Calculated properties

Compound	Space group	Theory	Mass that the first step gives off as I [%]
triclinic HfLiI4	P-1, No. 2	r2SCAN+rVV10	54.9
orthorhombic silver bismuth tetraiodide	Imma, No. 74	r2SCAN+rVV10	15.4